First-principles data

formula; case; functional; slab deformation energy [eV]; molecular deformation energy on adsorption [eV]; interaction energy of adsorbate and substrate frozen in their adsorbed geometries [eV]; nonlocal dispersion contribution to the adsorption energy [eV]; adsorption-induced change in zero-point energy [eV]; harmonic wavenumber of the highest-frequency adsorbate mode [cm^-1]
O2 on hydroxylated m-ZrO2 (-111) with 2.3 on-top OH, 2.3 bridging OH and 2.3 co-adsorbed H2O molecules per nm²; non-dissociative adsorption, θ = 0.75 nm⁻²; r2SCAN+rVV10; 0.01; 0.00; -0.24; -0.12; 0.02; 1612